| Crystal | Space group | Theory | Remark | Length of lattice vector a [Å] | b-axis length [Å] | Lattice constant c [Å] |
|---|---|---|---|---|---|---|
| lead iron hafnium oxide PbFe₂HfO₆ | Amm2 | PBEsol | not the ground state | 6.828 | 5.850 | 8.888 |